{"compound": "TlBaO3", "space_group": "Imma, orthorhombic", "method": "r2SCAN meta-GGA", "net moment [μB/atom]": 0.00}